{"formula": "oxygen vacancy with incorporated nitrogen near the interface between amorphous SiO2 and the amorphous InGaZnO4 beneath it", "case": "at a depth of 1.3 Å in amorphous InGaZnO4 from interface 1", "xc": "HISS", "remark": "one site in one model; shallow levels aren't counted; the passivant doesn't stay bonded at the defect; includes a wider rearrangement of the stack; a more oxidized form may be more stable", "stable charge state at the VBM of amorphous InGaZnO4 [e]": 5}
{"formula": "Zn_Al near the a-Al2O3/a-InGaZnO4 interface", "case": "layer: amorphous InGaZnO4, distance from interface 1: 0.0 Å, bonded atoms: 5 O", "xc": "HISS", "remark": "one site in one model; shallow levels aren't counted", "stable charge state at the VBM of amorphous InGaZnO4 [e]": 1, "defect charge state with the Fermi level at the conduction band edge of amorphous InGaZnO4 [e]": -1}